{"formula": "Cu2MgSiTe4", "sg": "I-42m, tetragonal", "xc": "DD-r2SCANH with spin-orbit coupling", "Eg^dir − Eg (DD-r2SCANH) [eV]": 0.07}
{"formula": "Rb2Zn3O4", "sg": "C2/c", "xc": "DD-r2SCANH with spin-orbit coupling", "Eg^dir − Eg (DD-r2SCANH) [eV]": 0.00}
{"formula": "orthorhombic molybdenum hexafluoride", "xc": "DD-r2SCANH with spin-orbit coupling", "Eg^dir − Eg (DD-r2SCANH) [eV]": 0.00}
{"formula": "Sr2Ti3O8", "sg": "C2/m, monoclinic", "xc": "DD-r2SCANH with spin-orbit coupling", "Eg^dir − Eg (DD-r2SCANH) [eV]": 0.22}
{"formula": "VBO4", "sg": "C2221, orthorhombic", "xc": "DD-r2SCANH", "Eg^dir − Eg (DD-r2SCANH) [eV]": 0.14}
{"formula": "scheelite-type erbium orthovanadate", "xc": "DD-r2SCANH", "remark": "4f levels left out", "Eg^dir − Eg (DD-r2SCANH) [eV]": 0.00}
{"formula": "Ba3Ti2O7", "sg": "I4/mmm, tetragonal", "xc": "DD-r2SCANH with spin-orbit coupling", "Eg^dir − Eg (DD-r2SCANH) [eV]": 0.00}
{"formula": "ordered Mg0.8Hg0.2Se", "sg": "R3m, rhombohedral", "xc": "DD-r2SCANH with spin-orbit coupling", "Eg^dir − Eg (DD-r2SCANH) [eV]": 0.00}